Computed values

amorphous In2O3, In atom (with a share of the trapped electrons; neighbours O at 2.12, 2.16, 2.21, 2.35 and 2.63 Å; nearest metal In at 3.11 Å; 2.0 Å from the defect) at an O vacancy (charge 0; the missing O was bonded to 4 In; nearest metals In at 2.0 Å, In at 2.0 Å, In at 2.4 Å, In at 2.7 Å and In at 4.0 Å) by r2SCAN meta-GGA (remark: not checked against measurements; a learned potential made the glass; it may ionize in a larger cell; with the core hole its sign may differ) -> In 1s XPS binding energy shift (initial-state approximation) referenced to the mean of all In sites in the defect-free film 0.47 eV, In 1s binding energy shift without final-state effects, relative to the same atom in the absence of the defect 0.34 eV
amorphous In-Ga-Zn-O (In:Ga:Zn = 10:1:1), In atom (bonded to 6 O; to 5 O without the defect; 3.04 Å from the defect) at an O vacancy (charge 0; the missing O was bonded to 3 In; nearest metals In at 1.8 Å, In at 1.8 Å, In at 3.0 Å, In at 3.2 Å and In at 3.5 Å) by r2SCAN meta-GGA (remark: not checked against measurements; a learned potential made the glass; with the core hole its sign may differ) -> In 1s XPS binding energy shift (initial-state approximation) referenced to the mean of all In sites in the defect-free film 0.15 eV, In 1s binding energy shift without final-state effects, relative to the same atom in the absence of the defect 0.22 eV
amorphous In-Ga-Zn-O (In:Ga:Zn = 2:1:1), In atom (bonded to 5 O; 3.97 Å from the defect) at an O vacancy holding one H (charge -1; as H on metal; the missing O was bonded to 1 In, 1 Ga and 2 Zn; nearest metals In at 1.8 Å, Zn at 2.0 Å, Zn at 2.3 Å, Ga at 2.7 Å and Ga at 3.5 Å) by r2SCAN meta-GGA (remark: not checked against measurements; a learned potential made the glass; it may ionize in a larger cell; metals trap two of the electrons, and in HSE06 such forms are almost never as stable as charge +1; without the cell's charged background, about 0.2 eV higher per unit of positive charge; with the core hole its sign may differ) -> In 1s XPS binding energy shift (initial-state approximation) referenced to the mean of all In sites in the defect-free film 0.04 eV, In 1s binding energy shift without final-state effects, relative to the same atom in the absence of the defect -0.06 eV
amorphous In-Ga-Zn oxide (In:Ga:Zn = 5:1:6), In atom (bonded to 4 O; to 6 O without the defect; 2.60 Å from the defect) at an O vacancy (charge 0; the missing O was bonded to 4 In; nearest metals In at 1.5 Å, In at 2.1 Å, In at 2.2 Å, In at 2.6 Å and Zn at 3.7 Å) by r2SCAN meta-GGA (remark: not checked against measurements; a learned potential made the glass; with the core hole its sign may differ) -> In 1s XPS binding energy shift (initial-state approximation) referenced to the mean of all In sites in the defect-free film 0.96 eV, In 1s binding energy shift without final-state effects, relative to the same atom in the absence of the defect 0.51 eV
amorphous InGaZnO4, In atom (bonded to 6 O; 2.56 Å from the defect) at interstitial H (charge +1; as a hydroxyl; nearest metals Zn at 2.5 Å, In at 2.6 Å, Ga at 3.0 Å, In at 3.0 Å and In at 3.2 Å) by r2SCAN meta-GGA (remark: not checked against measurements; a learned potential made the glass; includes a lasting rearrangement of the glass; without the cell's charged background, about 0.2 eV higher per unit of positive charge; with the core hole its sign may differ) -> In 1s XPS binding energy shift (initial-state approximation) referenced to the mean of all In sites in the defect-free film 0.02 eV, In 1s binding energy shift without final-state effects, relative to the same atom in the absence of the defect 0.28 eV
amorphous In-Ga-Zn-O (In:Ga:Zn = 3:1:1), In atom (neighbours O at 2.06, 2.08, 2.12, 2.12 and 2.62 Å; nearest metal Zn at 3.00 Å; 2.59 Å from the defect) at an O vacancy (charge +2; the missing O was bonded to 2 In and 1 Zn; nearest metals In at 2.6 Å, In at 2.6 Å, Zn at 2.9 Å, Ga at 3.1 Å and In at 3.5 Å) by r2SCAN meta-GGA (remark: not checked against measurements; a learned potential made the glass; includes a lasting rearrangement of the glass; without the cell's charged background, about 0.2 eV higher per unit of positive charge; with the core hole its sign may differ) -> In 1s XPS binding energy shift (initial-state approximation) referenced to the mean of all In sites in the defect-free film 0.17 eV, In 1s binding energy shift without final-state effects, relative to the same atom in the absence of the defect 0.39 eV
amorphous In-Ga-Zn-O (In:Ga:Zn = 4:2:3), In atom (bonded to 4 O; to 5 O without the defect; 2.57 Å from the defect) at an O vacancy holding two H (charge +2; as one H on metal and a hydroxyl; the missing O was bonded to 4 In; nearest metals In at 2.1 Å, In at 2.3 Å, In at 2.6 Å, In at 2.6 Å and In at 3.3 Å) by r2SCAN meta-GGA (remark: not checked against measurements; a learned potential made the glass; without the cell's charged background, about 0.2 eV higher per unit of positive charge; with the core hole its sign may differ) -> In 1s XPS binding energy shift (initial-state approximation) referenced to the mean of all In sites in the defect-free film 0.22 eV, In 1s binding energy shift without final-state effects, relative to the same atom in the absence of the defect 0.47 eV
amorphous In-Ga-Zn-O (In:Ga:Zn = 1:1:2), In atom (bonded to 5 O and 1 H; to 5 O without the defect; 2.06 Å from the defect) at an O vacancy holding one H (charge -1; as H on metal; the missing O was bonded to 1 In, 1 Ga and 2 Zn; nearest metals Zn at 2.0 Å, Ga at 2.0 Å, In at 2.1 Å, Zn at 2.3 Å and Zn at 3.4 Å) by r2SCAN meta-GGA (remark: not checked against measurements; a learned potential made the glass; it may ionize in a larger cell; metals trap two of the electrons, and in HSE06 such forms are almost never as stable as charge +1; without the cell's charged background, about 0.2 eV higher per unit of positive charge; with the core hole its sign may differ) -> In 1s XPS binding energy shift (initial-state approximation) referenced to the mean of all In sites in the defect-free film 0.20 eV, In 1s binding energy shift without final-state effects, relative to the same atom in the absence of the defect 0.14 eV